Simulation summary

## LaYCN2O2 (space group P3m1), at 20 GPa
HISS+SOC results
calculated minimum direct band gap: 5.876 eV

## B2NP (space group I-42d), +1% uniaxial strain along [100]
M06-SX results
calculated minimum direct band gap: 3.286 eV

## ScAgCuSi (space group F-43m)
LDA results
bulk modulus B: 129 GPa

## Mg4ZnTe5 (space group R3m)
r2SCAN results
effective mass of electrons: 0.19 m_0

## Cs2ThBr5I (space group I4mm), -0.8% uniaxial strain along [100]
PET-MAD-S 1.6 (machine-learned potential) results
atomic volume: 41.2 Å³/atom

## PdPt5Ag2 (space group Immm), -1.6% uniaxial strain along [001]
EAM (force field) results
atomic volume: 15.0 Å³/atom

## CaWO4 (space group I41/a), +2.25% shear strain between [110] and [001]
HSE06 results
calculated minimum direct band gap: 5.827 eV
strain energy per atom: 0.637 meV atom⁻¹
shearing stress (τ): 0.690 GPa

## V6RuCo (space group Pm-3)
PET-OMat-S (machine-learned potential) results
longitudinal sound velocity v_l (polycrystalline): 6.707 km/s
transverse sound velocity v_t of the polycrystalline aggregate: 3.503 km/s
elastic Debye temperature θ_D: 495.0 K

## Cu5Ga (space group Cmmm), -1% biaxial strain in the (001) plane
PBEsol results
DOS within ~0.2 eV of E_F: 0.310 states/eV per atom
strain energy per atom: 1.414 meV atom⁻¹
average in-plane stress (tensile positive): -1.510 GPa

## InAl3P2Sb2 (space group P-4m2)
HSE06 results
formation energy: -0.37 eV atom⁻¹

## MnRh2Al3 (space group P4/mmm)
AM05 results
atomic volume: 12.8 Å³/atom

## NbGaF6 (space group P312), -0.8% biaxial strain in the (0001) plane
SevenNet-0 (machine-learned potential) results
remark: doubtful: it relaxed to a cell whose proportions differ from the given one's by over 8%
atomic volume: 18.8 Å³/atom